Crystal & Case & Method & Remark & Result \\
\hline
CN adsorbed on N/Ti-terminated TiN(100) & - & rev-vdW-DF2 & this method missed its lab check & formation energy taking CH$_4$(g), NH$_3$(g) and H$_2$(g) as reference states 2.32 eV \\
amorphous InGaZnO$_4$ generated with a cooling rate of 270 K/ps & O atom (neighbours Ga at 1.82 Å (which has 4 O), Ga at 1.88 Å (4 O), In at 2.28 Å (6 O); 2.59 Å from the defect) at an O vacancy (charge 0; the missing O was bonded to 2 In and 1 Ga; nearest metals In at 1.7 Å, In at 2.1 Å, Ga at 2.4 Å, Ga at 3.1 Å and Ga at 3.4 Å) & DFT (r2SCAN) & not checked against measurements; a learned potential made the glass; the structure isn't a minimum in HSE06; with the core hole its sign may differ & initial-state chemical shift of the O 1s binding energy from its mean in the defect-free film 0.60 eV; defect-induced initial-state shift in the O 1s binding energy of the same atom 0.47 eV \\
isolated neutral Br–Ir atom pair & b = 0 trajectory on the lowest electronic state found, as a function of relative translational energy & scalar-relativistic PBE0 & not checked against measurements & closest-approach distance at 300 eV 0.930 angstrom; closest-approach distance at 1000 eV 0.688 angstrom; closest-approach distance at 3000 eV 0.508 angstrom \\
the reaction WCp2* → W(cyclo[CCHCHCHCH])(Cp)* + H* on W(110) & - & harmonic transition-state theory on rev-vdW-DF2 & this method missed its lab check on barriers & log10 of the rate constant of the forward reaction in s⁻¹ at 200 °C 10.6; log10 of the rate constant of the forward reaction in s⁻¹ at 300 °C 11.0; log10 of the rate constant of the forward reaction in s⁻¹ at 400 °C 11.3; log10 of the reverse rate coefficient in s⁻¹ per surface site at 300 °C, for unit coverages of the reacting species 3.8 \\